| compound | symmetry | case | theory | remark | result | experiment |
|---|---|---|---|---|---|---|
| rock-salt NbC | Fm-3m | -0.8% biaxial strain in the (110) plane | HSE06 | - | N(E) within ~0.2 eV of EF 0.289 states/eV per atom; ⟨vF⟩ 10.24 10⁵ m/s | - |
| V2Mn3Al intermetallic | Cmmm | - | r²SCAN | doubtful | net spin moment 0.67 μ_B/atom | - |
| sodium gadolinium selenide NaGdSe2 | R-3m | - | PBEsol | - | bulk modulus B0 40 GPa | - |
| zirconium titanium molybdenum nitride ZrTi2MoN4 | R3m | -1.5% (0001) biaxial strain | PET-MAD-S 1.6 (machine-learned potential) | - | atomic volume 10.1 Å³ per atom | - |
| Fe4CoAl2 intermetallic | R-3m | - | MACE-MPA-0 (machine-learned potential) | - | atomic volume 11.9 Å³ per atom | - |
| chromium nitride Cr8N | P42/mnm | - | PBEsol | - | E_f -0.10 eV atom⁻¹ | - |
| copper vanadium oxide CuVO3 | Im-3 | -2% (001) biaxial strain | r²SCAN | - | crystallographic density Dx 5.901 g cm⁻³; average nearest-neighbor distance 1.920 Å; shortest V–neighbor distance in the first coordination shell 1.870 Å; largest V–ligand distance in the first coordination shell 1.919 Å; strain perpendicular to the (001) plane 1.478 % | - |
| La3CuTiS7 | P63 | - | HSE06 | - | calculated Eg^dir 2.681 eV; modulus of rigidity (Hill average) 29.92 GPa; Hill-averaged Young's modulus 77.63 GPa; single-crystal elastic constant C11 109.8 GPa; single-crystal elastic constant C12 38.27 GPa; single-crystal elastic constant C13 49.15 GPa | - |
| ordered LuSe0.8S0.2 | I4/mmm | (001) in-plane biaxial strain of -3%, no out-of-plane cell relaxation | PBEsol | - | N(E) within ~0.2 eV of EF 0.329 states/eV per atom; energy relative to the unstrained structure 31.34 meV per atom; average of the two in-plane principal stresses (tension taken as positive) -8.605 GPa | - |
| Rh3Co4Pt | Pmm2 | - | r²SCAN | - | net spin moment 1.36 μ_B/atom | - |
| barium strontium titanium oxide BaSr2Ti3O9 | P4/mmm | +3% (100) biaxial strain | MACE-MPA-0 (machine-learned potential) | - | energy relative to the unstrained structure 21.13 meV per atom; average of the two in-plane principal stresses (tension taken as positive) 8.472 GPa | - |
| PbGe3SSe3 | Cm | - | PBEsol | - | calculated energy band gap 0.19 eV | - |
| Mn3Sn intermetallic | Fm-3m | - | HSE12 | not the ground state | calculated energy band gap 0.00 eV | Mn3Sn (P63/mmc): band gap 0 eV (a metal, no gap) |
| PbSrAsSbO6 | F-43m | - | PBEsol | - | min. optical phonon freq. at Γ (imag. as negative) -149.9 1/cm; one-third of the trace of the high-frequency dielectric tensor 9.035; directionally averaged long-wavelength refractive index 3.006; Δn (ne − no) 0.000 | - |
| HfPdNiAl intermetallic | P-6m2 | - | r²SCAN | - | atomic volume 15.5 Å³ per atom | - |
| V4AuAlGe2 | P-6m2 | - | MACE-MPA-0 (machine-learned potential) | - | modulus of rigidity (Hill average) 31.69 GPa; Hill-averaged Young's modulus 88.73 GPa; single-crystal elastic constant C11 183.8 GPa; single-crystal elastic constant C12 154.7 GPa; single-crystal elastic constant C13 94.86 GPa; single-crystal elastic constant C33 275.9 GPa | - |